Compound, System, Functional, Remark, Result
gaseous Ga(CF3)2, name: bis(trifluoromethyl)gallium, ωB97X-D3(BJ), -, Ga–C interatomic distance (central atom to ligand) 2.067 Å; angle C-Ga-C 112 deg
product complex (PC) for the ligand exchange Ga(CH3)3(g) + AlH(CH3)2(g) → GaH(CH3)2(g) + Al(CH3)3(g), singlet, ωB97X-D3(BJ), -, Ga–C distance (bond broken in the reaction) 3.82 Å; Mayer bond order (MBO) of the Ga–C bond cleaved during the reaction 0.00; Al–H distance (bond broken in the reaction) 1.74 Å; Mayer bond order (MBO) of the Al–H bond cleaved during the reaction 0.46; r(Ga–H) for the bond made in the reaction 1.73 Å; Mayer bond order (MBO) of the Ga–H bond created during the reaction 0.45
gaseous GaMeBr⁻, "singlet, anion of: bromo(methyl)gallium", ωB97X-D3(BJ), -, Ga–C interatomic distance 2.072 Å; Ga–Br interatomic distance 2.577 Å; Br–Ga–C angle 93 deg
gaseous GaMe2(OPh)⁻, "doublet, anion of: dimethyl(phenoxo)gallium", ωB97X-D3(BJ), -, Ga–C interatomic distance (central atom to ligand) 2.018 Å; Ga–O interatomic distance 1.948 Å; angle C-Ga-C 114 deg; smallest carbon–gallium–oxygen angle 100 deg; max. bond angle C-Ga-O 105 deg
gaseous GaMe2, -, PBE0-D3(BJ), -, "d(Ga-C), centre to ligand 1.987 Å; intrinsic atomic orbital charge on the central Ga 0.59 e; Bader charge of the central Ga atom 0.81 e"
gaseous GaPhCl2, name: dichloro(phenyl)gallium, ωB97X-D3(BJ), -, Ga–C interatomic distance (central atom to ligand) 1.923 Å; Ga–Cl interatomic distance (central atom to ligand) 2.131 Å; C–Ga–Cl angle 122 deg; angle Cl-Ga-Cl 116 deg
gaseous GaMe2I, name: iododimethylgallium, ωB97X-D3(BJ), -, Ga–C interatomic distance (central atom to ligand) 1.956 Å; Ga–I interatomic distance 2.494 Å; angle C-Ga-C 131 deg; C–Ga–I angle 114 deg
gaseous GaMe(NH2)2, -, PBE0-D3(BJ), a structure keeps a stray imaginary mode, "d(Ga-C), centre to ligand 1.943 Å; d(Ga-N), centre to ligand 1.811 Å; intrinsic atomic orbital charge on the central Ga 1.00 e; Bader charge of the central Ga atom 1.56 e"
gaseous GaMe(NEt2)⁺, "singlet, cation of: (diethylamido)(methyl)gallium", ωB97X-D3(BJ), -, Ga–C interatomic distance (central atom to ligand) 1.905 Å; Ga–N interatomic distance 1.760 Å; C–Ga–N angle 180 deg
gaseous GaMeF2⁺, "doublet, cation of: difluoro(methyl)gallium", ωB97X-D3(BJ), -, Ga–C interatomic distance 2.243 Å; Ga–F interatomic distance (central atom to ligand) 1.694 Å; C–Ga–F angle 105 deg; angle F-Ga-F 151 deg
gaseous GaMe(NHtBu)⁻, "singlet, anion of: (tert-butylamido)(methyl)gallium", ωB97X-D3(BJ), -, Ga–C interatomic distance (central atom to ligand) 2.093 Å; Ga–N interatomic distance 1.951 Å; C–Ga–N angle 93 deg
vapor-phase ligand metathesis of Ga(CH3)3 with AlH(CH3)2 giving GaH(CH3)2 and Al(CH3)3, -, ωB97X-D3(BJ), -, R_Ga–C (reacting bond in reactant 1) 1.97 Å; Mayer bond order in reactant 1 of the Ga–C bond involved in the reaction 1.03; Hirshfeld partial charge on the Ga atom of the first reactant 0.52 e; R_Al–H (reacting bond in reactant 2) 1.59 Å; second-reactant Mayer bond order for the Al–H bond that undergoes reaction 0.94; Al Hirshfeld charge (reactant 2) 0.55 e
gaseous GaEt2Cl, name: chlorodiethylgallium, ωB97X-D3(BJ), -, Ga–C interatomic distance (central atom to ligand) 1.960 Å; Ga–Cl interatomic distance 2.171 Å; angle C-Ga-C 131 deg; C–Ga–Cl angle 114 deg
gaseous GaMe3(NMe3), -, PBE0-D3(BJ), -, "d(Ga-C), centre to ligand 1.986 Å; d(Ga-N), centre to ligand 2.201 Å; intrinsic atomic orbital charge on the central Ga 0.81 e; Bader charge of the central Ga atom 1.37 e"
product complex (PC) for the ligand exchange Ga(CH3)3(g) + TiCl4(g) → Ga(CH3)2Cl(g) + Ti(CH3)Cl3(g), singlet, ωB97X-D3(BJ), -, Ga–C distance (bond broken in the reaction) 4.32 Å; Mayer bond order (MBO) of the Ga–C bond cleaved during the reaction 0.00; Ti–Cl distance (bond broken in the reaction) 2.48 Å; Mayer bond order (MBO) of the Ti–Cl bond cleaved during the reaction 0.61; r(Ga–Cl) for the bond made in the reaction 2.34 Å; Mayer bond order (MBO) of the Ga–Cl bond created during the reaction 0.52
transition state for the gas-phase silylation reaction Ga(C2H5)3 + Si2H6 → Ga(C2H5)2(SiH3) + SiH3CH2CH3, singlet path, ωB97X-D3(BJ), -, breaking Ga–C bond length 2.16 Å; MBO of the breaking Ga–C bond 0.56; Si–Si distance of the bond being broken 2.69 Å; breaking Si···Si Mayer bond order 0.48; length of the forming Ga–Si bond 2.53 Å; Ga–Si Mayer bond order (forming bond) 0.51
gaseous GaMe2(OMe), name: methoxodimethylgallium, ωB97X-D3(BJ), -, Ga–C interatomic distance (central atom to ligand) 1.954 Å; Ga–O interatomic distance 1.798 Å; angle C-Ga-C 131 deg; smallest carbon–gallium–oxygen angle 113 deg; max. bond angle C-Ga-O 116 deg
gaseous GaEt, name: ethylgallium, ωB97X-D3(BJ), -, Ga–C interatomic distance (central atom to ligand) 2.031 Å
product complex (PC) for the ligand exchange Ga(C2H5)3(g) + SiH2Cl2(g) → Ga(C2H5)2Cl(g) + SiH2ClCH2CH3(g), singlet, ωB97X-D3(BJ), -, Ga–C distance (bond broken in the reaction) 4.42 Å; Mayer bond order (MBO) of the Ga–C bond cleaved during the reaction 0.00; Si–Cl distance (bond broken in the reaction) 3.51 Å; Mayer bond order (MBO) of the Si–Cl bond cleaved during the reaction 0.04; r(Ga–Cl) for the bond made in the reaction 2.21 Å; Mayer bond order (MBO) of the Ga–Cl bond created during the reaction 0.92
insertion reaction Ga(CH3)3 + SiH2 → Ga(SiH2CH3)(CH3)2 in the gas phase, -, ωB97X-D3(BJ), -, "interatomic distance of the former Ga–C bond in the product 3.58 Å; Ga-C Mayer BO (cleaved bond, product) 0.00; distance between the newly bonded Ga and Si atoms in the product 2.40 Å; Ga-Si Mayer BO (bond formed, product) 0.92; distance between the newly bonded Si and C atoms in the product 1.88 Å; Si-C Mayer BO (bond formed, product) 1.10"
gaseous GaMe(OH)⁺, "singlet, cation of: hydroxo(methyl)gallium", ωB97X-D3(BJ), -, Ga–C interatomic distance 1.902 Å; Ga–O interatomic distance 1.701 Å; C–Ga–O angle 173 deg
gaseous GaMeBr2⁻, "doublet, anion of: dibromo(methyl)gallium", ωB97X-D3(BJ), -, Ga–C interatomic distance 2.012 Å; Ga–Br interatomic distance (central atom to ligand) 2.441 Å; angle Br-Ga-Br 106 deg; smallest bromine–gallium–carbon angle 106 deg; max. bond angle Br-Ga-C 107 deg
gaseous GaMe(O2CH)⁻, "singlet, anion of: (formato)(methyl)gallium", ωB97X-D3(BJ), -, Ga–C interatomic distance (central atom to ligand) 2.076 Å; Ga–O interatomic distance (central atom to ligand) 2.363 Å; C–Ga–O angle 90 deg; angle O-Ga-O 56 deg
product complex (PC) for the ligand exchange Ga(CH3)3(g) + SiH2I2(g) → Ga(CH3)2I(g) + SiH2ICH3(g), singlet, ωB97X-D3(BJ), -, Ga–C distance (bond broken in the reaction) 4.20 Å; Mayer bond order (MBO) of the Ga–C bond cleaved during the reaction 0.00; Si–I distance (bond broken in the reaction) 3.92 Å; Mayer bond order (MBO) of the Si–I bond cleaved during the reaction 0.03; r(Ga–I) for the bond made in the reaction 2.53 Å; Mayer bond order (MBO) of the Ga–I bond created during the reaction 0.91